Simulation summary

Formula  Space group  System  Method  Remark  Result
CoPtNi2Si5 (cobalt platinum nickel silicide)  #156  (11-20)-oriented surface, 7.5 Å thick layer  PBEsol  -  density of states within about 0.2 eV of the Fermi level 0.490 states/eV per atom
Ti3C2Si  P63/mmc  B substituting for C, 1 in 16  HSE06  -  substitution energy 1.21 eV
LaCuRhGe2 (lanthanum copper rhodium germanide)  #119  (100)-oriented surface, 6.3 Å thick layer  HSE03  -  work function 3.67 eV
Cr-Co compound CrCo2  #63  -  PET-OMat-S (machine-learned potential)  -  lowest optical phonon at the zone centre (negative if imaginary) 129.6 cm⁻¹
Ag3AsCa3Sb2  #189  -  PBEsol  -  volume 22.9 Å³ per atom
La-Zr-Pd compound La2ZrPd9  #123  neutral point defect Zr_La, 24-atom cell, chemical potentials of the pure elements  OFR2  doubtful: it includes the strain energy of another functional's geometry  formation energy 0.23 eV
Ta-Mo-Fe compound Ta3Mo2Fe  #123  -  PBEsol  -  magnetic moment 0.11 μB per atom
CuGaCl2I2  P1  neutral I vacancy (site 2 of 2), 36-atom cell, from the pure elements  PET-OMat-S (machine-learned potential)  -  formation energy 2.05 eV
Na2ZrF6 (sodium zirconium fluoride)  #162  neutral point defect Zr_Na, supercell of 27 atoms  PBEsol  -  net spin moment of the cell 3 μB; largest spin moment on one atom 0.899 μB
Sc2TeS  P63/mmc  (11-20) surface, 5.7 Å film  r2SCAN  -  density of states within about 0.4 eV of the Fermi level 0.504 states/eV per atom
Zr2Ti2C3 (zirconium titanium carbide)  #12  (001)-oriented surface, 5.3 Å thick layer  HSEsol  doubtful: it includes the strain energy of another functional's geometry  surface energy 2.38 J/m²
InGaAl4P6  P3m1  neutral P vacancy (site 6 of 6), 36-atom cell  TASK  doubtful  net spin moment of the cell 1 μB